{"formula": "Ba2Ag2SO3", "sg": "Fmmm, No. 69", "xc": "HSEsol", "remark": "doubtful: the cell and its end members may not have kept one structure", "formation energy referenced to the P4/mmm phases of BaAgO2 and BaAgS2 [meV per atom]": 140.2}